Calculated properties

DFT-HSE06 run on Ir5V3 (Amm2), Pd on the Ir site (site 2 of 3), 1 out of 20 finished: near-Fermi-level density of states (DOS, window half-width ≈ 0.4 eV) = 0.546 states/eV per atom
DFT-HSE06 run on Ga3Ti5 (C2/c), neutral Ti monovacancy (6-fold site), 32-atom cell, Ga-rich growth conditions (remark: doubtful: it includes the strain energy of another functional's geometry) finished: E_f = 1.21 eV
SCAN+rVV10 run on Cd2La2O2PSb (P4mm), Sn on the Sb site, 1 out of 4 (remark: doubtful) finished: net magnetic moment of the simulation cell (spin only) = 0.333 Bohr magnetons, largest on-site spin moment = 0.065 Bohr magnetons
DFT-r2SCAN run on Mg2BiO4 (I41/amd), neutral Bi vacancy, 28-atom cell finished: mean radial displacement of the defect's first coordination shell (positive outward) = 0.228 Å, maximum host-atom displacement = 0.229 Å
DFT-HSE06 run on AlScZr2 (P4/mmm) finished: compression modulus = 90 GPa
DFT (LDA) run on Al4As5In4Sb3 (Cm), S on the As site (site 3 of 5), 1 out of 10 (remark: doubtful: it includes the strain energy of another functional's geometry) finished: ΔE_sub = -0.37 eV
DFT-PBEsol run on HfNiGe (Pnma), (100) surface, 12.9 Å film finished: near-Fermi-level density of states (DOS, window half-width ≈ 0.2 eV) = 0.470 states/eV per atom
r²SCAN+rVV10 run on RhNi3 (Pm-3m), (111) surface, 6.2 Å film (remark: doubtful) finished: work function Φ = 4.91 eV
r²SCAN+D3(BJ)-ATM run on GeHfO4 (I4_1/amd), In on the Ge site, 1 out of 8 finished: net magnetic moment of the simulation cell (spin only) = 1 Bohr magnetons, largest on-site spin moment = 0.129 Bohr magnetons
DFT-PBEsol run on Ag2BiSbSe4 (Imma), (110) surface, 8.6 Å thick (remark: doubtful) finished: work function Φ = 4.34 eV
DFT-r2SCAN run on Ca6HfSe2S6 (Fm-3m) finished: volumetric mass density = 3.396 g/cm^3, avg. NN distance rNN = 2.734 Å, a-axis lattice constant = 11.46 Å, average distance d_avg from S to the 5 nearest atoms = 2.820 Å, average distance d_avg from Se to the 5 nearest atoms = 2.865 Å
DFT-r2SCAN run on Bi2Ir (C2/m), (001) surface, 5.8 Å thick (remark: doubtful: the cells may differ in a second way, such as a distortion that only some of them made, so their differences needn't come from the stated change) finished: surface energy σ = 0.46 J m⁻²
DFT-r2SCAN run on BiO8SiSrV (P3) finished: effective mass of electrons = 0.74 m₀
r²SCAN+D3(BJ) run on BaMg2O3 (Immm), (100) surface, 5.3 Å thick finished: calculated Eg^dir = 2.523 eV
DFT-r2SCAN run on wurtzite-derived BeN2Si, neutral Be antisite on the Si site, supercell size: 32 atoms finished: mean radial displacement of the defect's first coordination shell (positive outward) = 0.049 Å, maximum host-atom displacement = 0.163 Å
DFT-PBEsol run on As4Ga2Sr3 (C2/c), Y on the Sr site (6-fold site), 1 out of 12 finished: calculated largest energy gap near the Fermi level = 0.528 eV, calculated energy of the lowest unoccupied state relative to the highest occupied state = 0.000 eV
HSE03 run on N2ScY (C2/m), (010) surface, 5.0 Å thick finished: ionization energy = 2.98 eV
DFT-r2SCAN run on Ag5Cu (Cm), (010) surface, 8.5 Å thick finished: near-Fermi-level density of states (DOS, window half-width ≈ 0.2 eV) = 0.274 states/eV per atom
DFT-r2SCAN run on Al3Co2W3 (P-62m) finished: a-axis lattice constant = 6.957 Å, unit cell dimension c = 2.721 Å, volumetric mass density = 10.93 g/cm^3, avg. NN distance rNN = 2.594 Å, average distance d_avg from Co to the 11 nearest atoms = 2.613 Å
DFT-r2SCAN run on Mo2Pt2TaTi3 (I4mm) finished: formation energy from the elements = -0.61 eV atom⁻¹
DFT-r2SCAN run on Mo3W2 (I4/mmm), (110) surface, 8.9 Å thick finished: work function Φ = 4.76 eV
PBEsol+D3 run on MgSe3Zn2 (I-4m2), (100) surface, 4.0 Å thick finished: calculated Eg^dir = 2.891 eV
DFT-r2SCAN run on Mg5PtZn4 (P4/mmm), Li substituting for Mg (next to 6 Mg and 8 Zn), 1 in 20 finished: ΔE_sub = -0.17 eV
DFT-PBEsol run on Nb2AlSb3 (P-4m2), Si substituting for Sb (8-fold site), 1 in 24 finished: near-Fermi-level density of states (DOS, window half-width ≈ 0.4 eV) = 0.299 states/eV per atom
DFT-HSE06 run on PdSnTi6 (Pm-3), neutral Sn antisite on the Ti site, pure-element reservoirs, 32-atom supercell (remark: doubtful: it includes the strain energy of another functional's geometry) finished: E_f = 0.15 eV
DFT-HSE06 run on AgCuF6 (R-3) finished: calculated energy band gap = 2.55 eV
DFT-r2SCAN run on Bi2SbGaTe6, sheet finished: a-axis lattice constant = 4.238 Å, unit cell dimension b = 7.483 Å, vertical height h between the lowest and highest atoms = 7.584 Å
TM run on Al6As5Ga2Sb3 (Cm), neutral Sb monovacancy (site 2 of 3), supercell size: 48 atoms (remark: doubtful) finished: net magnetic moment of the simulation cell (spin only) = 0.316 Bohr magnetons, largest on-site spin moment = 0.031 Bohr magnetons
DFT-PBEsol run on AsLa2Pt (Cmcm), (001) surface, 8.7 Å thick finished: near-Fermi-level density of states (DOS, window half-width ≈ 0.2 eV) = 0.619 states/eV per atom
r²SCAN+D3(BJ) run on Pt4S10Ti (P-3m1) finished: a-axis lattice constant = 3.524 Å, unit cell dimension c = 26.32 Å
EAM (force field) run on NiCo2Pt (P3m1) finished: cell volume per atom = 12.0 A^3/atom
MS0 run on Fe4HfMo (F-43m), neutral Mo monovacancy, supercell size: 24 atoms (remark: doubtful) finished: near-Fermi-level density of states (DOS, window half-width ≈ 0.4 eV) = 0.841 states/eV per atom, spin polarization ratio near the Fermi energy = -2.72 %, net magnetic moment of the simulation cell (spin only) = 24.57 Bohr magnetons, largest on-site spin moment = 1.833 Bohr magnetons